DFT results

| formula | method | remark | result |
|---|---|---|---|
| rhombohedral Bi (01-12)/fergusonite GdNbO₄ (110) interface | r2SCAN+rVV10 with HSE06 band edges | this method failed a lab check: a barrier's change between two metals on one substrate; 4f levels left out | barrier height Φ_Bn 2.28 eV; barrier height Φ_Bp 2.91 eV |
| cubic PbSe (110) on an orthorhombic LaYO₃ (001) substrate | r2SCAN+rVV10 | - | W_sep 1.13 J m-2; shortest nearest-neighbour distance across the interface 2.27 Å |
| monoclinic HgCdO₂ (100) on a cubic BAs (110) substrate | r2SCAN+rVV10 | - | W_sep 1.83 J m-2; shortest nearest-neighbour distance across the interface 1.34 Å; interface dipole potential step ΔV 0.06 eV |
| P63/mmc Re(10-11) on P42/mbc SeO2(100) | r2SCAN+rVV10 with HSE06 band edges | this method failed a lab check: a barrier's change between two metals on one substrate | barrier height Φ_Bn 1.98 eV; barrier height Φ_Bp 3.03 eV |
| tetragonal WSi₂ (101)/trigonal SrZn₂As₂ (10-11) interface | r2SCAN+rVV10 with HSE06 band edges | this method failed a lab check: a barrier's change between two metals on one substrate | barrier height Φ_Bn 0.75 eV; barrier height Φ_Bp 0.34 eV |
| AlN (000-1)/ScPt₃ interface | r2SCAN | - | interface energy per unit area 1.73 J m-2 |
| IrSi on Si(111), with segregated Mg | r2SCAN with HSE06 band edges | this method failed its lab check | barrier height Φ_Bn 0.71 eV; barrier height Φ_Bp 0.41 eV |
| CdTe (001)/ZrGe interface | r2SCAN | - | interface energy per unit area 0.57 J m-2 |